Computed values

ZrTiO4 [I-4m2], (100) surface, 5.9 Å film
functional: PBE
CBM depth below vacuum: 4.05 eV

Sb2S2BrI [Pmn2_1, No. 31], sheet, 1-layer slab
functional: r2SCAN+rVV10
CBM depth below vacuum: 3.79 eV

zinc-blende CdSe [F-43m], (110) surface, 8.8 Å film
functional: HSE06@PBE
CBM depth below vacuum: 4.22 eV
experiment: CdSe (P63mc): electron affinity = 4.95 eV (approximate value)

ordered InP0.5As0.5 [R3m, No. 160], (11-20)-oriented surface, t_film = 4.2 Å
functional: PBE+D3(BJ)
CBM depth below vacuum: 3.42 eV

Cd3SeTe2 [Imm2], (100) surface, 9.0 Å film
functional: HSE06@PBE
CBM depth below vacuum: 3.69 eV

alpha-CoNaO2, (11-20)-oriented surface, t_film = 8.8 Å
functional: PW91
CBM depth below vacuum: 3.36 eV

InAs, (110) film, approx. thickness 9 Å, Sb instead of the outermost As
functional: revTPSS
CBM depth below vacuum: 3.79 eV

Y2O3 [R-3c, No. 167], (0001)-oriented surface, t_film = 7.6 Å
functional: HSE06@PBE
CBM depth below vacuum: 1.10 eV
experiment: Y2O3 (Ia-3): electron affinity = 1.84 eV